PBEsol gives ZrSiO₄ (zirconium orthosilicate) (I4₁/amd) (remark: doubtful) a mean electron effective mass of 2.65 m_e.
PBE gives TaW2MoSi8 (P2/m) a density of states within about 0.4 eV of the Fermi level of 0.238 states/eV per atom.
PET-OMAD-S+D3(BJ) (machine-learned potential) predicts that Cs₂SnGeBr₃Cl₃ (Pmmm) ((001) biaxial strain, ε = +1.5%) has a volume of 32.6 Å³/atom.
SevenNet-l3i5 (machine-learned potential) predicts that NdFeCoGe₂ (I4̄m2) has an elastic constant C44 of 56.85 GPa.
PBEsol gives ordered W₀.₃₇₅Mo₀.₆₂₅N (Cm) ((001) biaxial strain, ε = +1%) a volume of 10.0 Å³/atom.
MACE-MPA-0 (machine-learned potential) gives InGa2AlS6 (R3) a shear modulus (Hill average) of 22.42 GPa, a Young's modulus (Hill average) of 61.67 GPa, an elastic constant C11 of 131.5 GPa, an elastic constant C12 of 77.54 GPa, an elastic constant C13 of 47.42 GPa and an elastic constant C33 of 135.7 GPa.
rVV10 predicts that GeBi4Te7 (P-3m1) has a volume of 34.8 Å³/atom.
PBE0@PBE predicts that YAlO₃ (yttrium orthoaluminate) (R3̄c) ((0001) biaxial strain, ε = +0.5%) has a calculated band gap of 7.74 eV.
LDA predicts that Ba₂ZrTiO₆ (Fm3̄m) (under uniaxial strain of -1% in the [110] direction) has a mean electron effective mass of 0.56 m_e.
PBE predicts that TiTaNbC₃ (P3̄m1) (P3̄m1 configuration, 33% heteroatomic pairs) (remark: doubtful: it includes the strain energy of another functional's geometry) has a formation energy of -0.77 eV/atom.
SevenNet-0 (machine-learned potential) predicts that Al₂B₃N₃P₂ (Cm) (under 10 GPa) has a volume of 9.2 Å³/atom.
PET-MAD-S 1.6 (machine-learned potential) predicts that ordered Sc₀.₇₅In₀.₂₅N (P4/mmm) (under uniaxial strain of -1% in the [100] direction) (remark: without LO-TO splitting) has a highest zone-center phonon frequency of 620 cm-1.